Q: What does DFT-HSE06 give for Mg2Sc2Ta in I4/mmm, no. 139 (remark: doubtful: it includes the strain energy of another functional's geometry)?
A: The formation energy from the elements is 0.01 eV per atom.

Q: What does DFT-HSE06 give for ScTiNO2 in Imma?
A: The strong optical absorption onset E_onset at 10 μm⁻¹ is 2.869 eV, the optical reflectance for 589 nm light is 23.76 %, the refractive index n (λ = 589 nm) is 2.886, the k at 589 nm is 0.203, the refractive index n (λ = 193 nm) is 2.227 and the k at 193 nm is 1.283.

Q: What does PET-MAD-S 1.6 (machine-learned potential) give for Ti2ZnN in R-3m, no. 166 (+0.8% strain applied along the [1-100] axis)?
A: The average volume per atom is 12.9 Å³/atom.

Task: estimate the r²SCAN+rVV10 result for Mo3VS8 in Imm2.
Answer: average volume per atom 17.8 Å³/atom

Task: estimate the MACE-MPA-0 (machine-learned potential) result for Ba3EuTi4O10 in I4/mmm.
Answer: formation energy from the elements -2.96 eV per atom

Q: What does PET-MAD-S 1.6 (machine-learned potential) give for NbPtCu4 in F-43m, no. 216?
A: The G_VRH is 85.89 GPa, the aggregate Young's modulus Y (VRH) is 225.2 GPa, the C11 is 304.9 GPa, the C12 is 145.9 GPa, the C44 is 90.44 GPa and the polycrystalline Poisson's ratio ν (Hill average) is 0.311.

Q: What does r²SCAN+SOC give for AgAuGa2S8 in P-1, no. 2 (remark: doubtful: it includes the strain energy of another functional's geometry)?
A: The formation energy from the elements is -0.21 eV per atom.

Task: estimate the BEEF-vdW result for NbVF6 in I4/mmm, no. 139 (remark: doubtful: it includes the strain energy of another functional's geometry).
Answer: formation energy from the elements -2.93 eV per atom

Task: estimate the DFT-r2SCAN result for PbAg2SnS4 in Imma.
Answer: calculated E_g 0.00 eV

Q: What does DFT-PBEsol give for TaAu3 in Pmmn?
A: The average DOS within approximately ±0.2 eV of the Fermi level is 0.329 states/eV per atom, the G_VRH is 68.48 GPa, the aggregate Young's modulus Y (VRH) is 185.0 GPa, the polycrystalline Poisson's ratio ν (Hill average) is 0.350, the longitudinal wave speed c_L in a polycrystal is 3.962 km s⁻¹ and the transverse sound velocity v_t of the polycrystalline aggregate is 1.901 km s⁻¹.

Q: What does MACE-MPA-0+D3(BJ) (machine-learned potential) give for AsSe in P2_1/c, no. 14 (ε = +2% along [010], all other strain components zero)?
A: The energy relative to the unstrained structure is 0.882 meV per atom and the uniaxial stress σ (positive in tension) is 0.478 GPa.

Task: estimate the PBEsol+DMFT result for Pd.
Answer: largest lasting magnetic moment of any d shell in the paramagnetic regime 0.138 Bohr magnetons, maximum equal-time d-shell moment 0.738 Bohr magnetons and mass enhancement m*/m 1.302

Q: What does DFT-PBEsol give for WCrSi3C5 in P3m1, no. 156 (keeping the WTiSi3C5 lattice)?
A: The average DOS within approximately ±0.2 eV of the Fermi level is 0.328 states/eV per atom, the spin polarization around the Fermi energy is -4.77 % and the largest local spin magnetic moment μ_spin is 1.769 Bohr magnetons.

Task: estimate the SevenNet-0 (machine-learned potential) result for CsScCuF6 in P312, no. 149.
Answer: average volume per atom 19.0 Å³/atom

Q: What does vdW-DF3-opt2 give for RuTe5 in Cmmm?
A: The average volume per atom is 28.2 Å³/atom.

Q: What does MACE-MPA-0 (machine-learned potential) give for AgMnTe2 in Cm, no. 8 (remark: doubtful)?
A: The G_VRH is 9.32 GPa, the aggregate Young's modulus Y (VRH) is 26.02 GPa, the polycrystalline Poisson's ratio ν (Hill average) is 0.397, the longitudinal wave speed c_L in a polycrystal is 2.932 km s⁻¹, the transverse sound velocity v_t of the polycrystalline aggregate is 1.214 km s⁻¹ and the θ_D^el is 135.6 K.

Q: What does DFT-PBEsol give for HfGeN2O in Cc, no. 9 (biaxially strained by -1.5% in the (001) plane)?
A: The electron effective mass is 0.61 mₑ.

Q: What does TM give for Pb3AsClBr2 in P4/mmm?
A: The average volume per atom is 32.0 Å³/atom.

Task: estimate the DFT-PBEsol result for NaFeF6 in R-3, no. 148 (remark: doubtful: the cell is unstable against strain in DFT).
Answer: C11 16.94 GPa, C12 21.21 GPa, C13 15.55 GPa, C33 45.93 GPa and C44 11.04 GPa

Task: estimate the HISS+SOC result for TaCu2Al5 in I4/mmm (at 6 GPa).
Answer: calculated E_g 0.00 eV

Q: What does DFT-r2SCAN give for CsCu2P in I4_1/amd, no. 141 (remark: doubtful)?
A: The directional harmonic mean hole mass ⟨1/m_h*⟩⁻¹ is 1.065 mₑ.

Q: What does r²SCAN+rVV10 give for C12H16CdN2S8 in C2/m, no. 12 (biaxially strained by +0.8% in the (010) plane)?
A: The electron effective mass is 1.81 mₑ.

Q: What does PET-OMAD-S+D3(BJ) (machine-learned potential) give for In4Sb2Se9 in Cm, no. 8?
A: The minimum optical phonon frequency ω_min at the Γ point (imaginary modes negative) is 42.12 cm-1.

Task: estimate the WC result for In2Ga3As3Sb2 in R3m, no. 160 (remark: doubtful: it includes the strain energy of another functional's geometry).
Answer: formation energy from the elements -0.16 eV per atom